Ge2SeTe [Cm]
functional: r2SCAN+rVV10
hole effective mass (harmonic mean over directions): 0.414 m_e
median optical excitation energy: 2.872 eV

Hf3PO [Cmcm], using the Hf3PN cell parameters
functional: PBEsol
elastic Debye temperature θ_D: 361.1 K

manganese iron arsenide Mn2FeAs [F-43m], (110) in-plane biaxial strain of +3%
functional: PET-OMat-S (machine-learned potential)
strain energy: 16.55 meV atom⁻¹
mean in-plane stress (negative in compression): 6.885 GPa

Gd3Pd3AlGa2 intermetallic [Amm2]
functional: PET-OMat-S (machine-learned potential)
remark: without LO-TO splitting
top zone-centre optical mode: 236 1/cm

DyZnAl [P-62m]
functional: SevenNet-l3i5 (machine-learned potential)
remark: without LO-TO splitting
top zone-centre optical mode: 221 1/cm

MnCoPd2Ni2 intermetallic [P2/m]
functional: PET-OMat-S (machine-learned potential)
frequency of the lowest Γ-point optical mode (negative values denote imaginary frequencies): 62.81 1/cm

Ge2Hg2S3Te [Cm]
functional: PET-MAD-S 1.6 (machine-learned potential)
remark: without LO-TO splitting
top zone-centre optical mode: 287 1/cm

lead cadmium tin selenide PbCdSn2Se4 [I4/mmm], using the PbCdSn2S4 cell parameters
functional: r²SCAN
DOS within ~0.2 eV of E_F: 0.062 states/eV per atom